Computed values

Calculations on a C atom (in C3H7O; bonded to 3 H and C; one of 2 alike) of reacted iPrOH (split into C3H7O (on Si) and H (on O)) on dried amorphous SiO₂ surface with strained, exposed Si and a free OH density of 1.4 nm⁻² (coverage 0.69 per nm²) with r2SCAN+rVV10 (remark: one small patch, and a learned potential made the glass; the surface is metastable, as it has a lower form; other products may be lower) yield a bond length d(C-H) of 1.09 Å, a carbon–carbon bond length of 1.51 Å and a vertical distance above the highest heavy atom of the adsorbate-free surface of 1.0 Å.

Calculations on a C atom (bonded to 3 H and N; one of 8 alike) of intact adsorbed Hf(NMe2)4 on clean Mo(110) (coverage 0.89 per nm²) with r2SCAN+rVV10 yield a bond length d(C-H) of 1.10 Å, a bond length d(C-N) of 1.45 Å and a vertical distance above the highest heavy atom of the adsorbate-free surface of 5.4 Å.

With r2SCAN+rVV10, we obtain for a C atom (bonded to 2 H, C and Zn) of intact adsorbed ZnEt2 on bare monoclinic HfO2(-111) (coverage 0.76 per nm²) a bond length d(C-H) of 1.10 Å, a carbon–carbon bond length of 1.53 Å, a bond length d(C-Zn) of 1.98 Å and a vertical distance above the highest heavy atom of the adsorbate-free surface of 1.7 Å.

With r2SCAN+rVV10, we obtain for a C atom (in C2H6Ga; bonded to 3 H and Ga; one of 2 alike) of the adsorbed product of the step Si-H* + GaMe3 → Si-GaMe2* + CH4 on Si(100)-(2×1), with one H on each dimer atom (coverage 0.85 per nm²) (remark: the product may have lower forms) a bond length d(C-H) of 1.09 Å, a bond length d(C-Ga) of 1.96 Å and a vertical distance above the highest heavy atom of the adsorbate-free surface of 3.6 Å.